Simulation summary

| Compound | System | Theory | Remark | Shortest bond from adsorbate Cl to surface Rh [Å] |
|---|---|---|---|---|
| MoOCl4 on the bare rhodium (111) surface | coverage 1.01 per nm², intact | vdW-DF2 | at best metastable, as a reacted form is lower in r2SCAN+rVV10 | 2.49 |